{"formula": "RaSrYNbO₆", "sg": "C2/c, monoclinic", "xc": "r²SCAN", "heat of formation [eV/atom]": -3.33}
{"formula": "In₂HfF₆", "sg": "P-3m1, trigonal", "xc": "r2SCAN+rVV10", "⟨V_Bader⟩(In) [Å^3]": 26.6, "⟨V_Bader⟩(Hf) [Å^3]": 9.7, "⟨V_Bader⟩(F) [Å^3]": 15.5}
{"formula": "kurgantaite SrCaB₅O₉Cl·H₂O", "xc": "HSE", "calculated band gap [eV]": 7.15}
{"formula": "α-lead fluoride", "xc": "r2SCAN shifted to the HSE06 gap", "refractive index in the long-wavelength limit": 1.86, "high-frequency dielectric constant": 3.47, "589 nm refractive index": 1.90, "long-wavelength birefringence": 0.015, "birefringence Δn at 589 nm": 0.017, "Abbe coefficient": 35, "lab value": "refractive index = 1.847 (9-coordinated Pb, at 589 nm, mean over crystal directions if anisotropic); PbF2 (phase not stated): electronic permittivity = 3.08"}